Computed values

- HgC$_{4}$N$_{2}$H$_{4}$Br$_{2}$ [Imma]: HSE06 hybrid DFT calculated direct band gap 3.16 eV, calculated energy gap including spin-orbit interaction 2.99 eV, calculated E$_{g}$^dir (with SOC) 3.13 eV
- Be$_{2}$ZnBaO$_{4}$ [P-62c]: r2SCAN meta-GGA shortest Be–O bond length 1.62 Å, shortest Zn–O bond length 1.87 Å, shortest Ba–O bond length 2.77 Å
- Hf4FeGa3 [Pmm2]: r2SCAN meta-GGA number of 4p electrons per gallium atom in filled states 2.5, barycentre of the filled part of the Ga 4p band referenced to the Fermi energy -2.73 eV
- Tl$_{3}$Ac [Pm-3m]: r2SCAN meta-GGA real part of the dielectric constant at a wavelength of 633 nm -17, imaginary part of the relative permittivity at 633 nm 16
- CuCoTa$_{4}$ [P4/mcc]: r2SCAN meta-GGA number of 5d electrons per tantalum atom in filled states 4.1, barycentre of the filled part of the Ta 5d band referenced to the Fermi energy -2.13 eV, number of 3d electrons per cobalt atom in filled states 7.8, barycentre of the filled part of the Co 3d band referenced to the Fermi energy -2.30 eV, number of 3d electrons per copper atom in filled states 9.5, barycentre of the filled part of the Cu 3d band referenced to the Fermi energy -3.95 eV
- RuFeHfSi [F-43m]: r2SCAN meta-GGA VB1–VB2 splitting 0.00 eV
- C$_{10}$H$_{22}$O$_{4}$SeSn$_{2}$ [P-1]: r²SCAN+rVV10 effective mass of electrons in the layer plane 38 m₀, electron density-of-states effective mass 16 m₀, N$_{c}$ at 300 K 1.5e+21 per cm³, energy separation between the two lowest conduction bands 0.01 eV, m$_{h}$* 47 m₀, in-plane hole effective mass m*$_{h}$,∥ 38 m₀
- CdEuP$_{2}$O$_{7}$ [P-1]: HSE06 hybrid DFT calculated direct band gap 1.57 eV